DFT results

crystal & system & method & remark & charge state of lowest formation energy for E$_F$ from E$_v$ to E$_c$ of monolayer WS$_2$ [e] \\
\hline
an O dangling bond (backed by two Hf) with Cl in place of the O near the interface of amorphous HfO2 on monolayer WS2 & 1.2 Å into the amorphous HfO2 from interface 1 & HISS & one site in one model; shallow levels aren't counted & 0.00 \\